Calculated properties

When the (100) surface of HfTi3C4 [Pm-3m] is calculated with DFT (r2SCAN) (remark: on the HfTiC2 side of (100), O next to Hf, H to C), the adsorption energy ΔE_ads of H2O dissociated into neighboring fragments, calculated with r2SCAN is -0.95 eV. We ran the study of adsorption in HSE06 (starting from r2SCAN's structures) on the (100) Ge3P4 surface [P-43m] and found that its ΔE_O* (HSE06) is 0.58 eV, its ΔE_S* (HSE06) is -0.16 eV and its HSE06 adsorption energy difference ΔE_O* − ΔE_S* is 0.74 eV.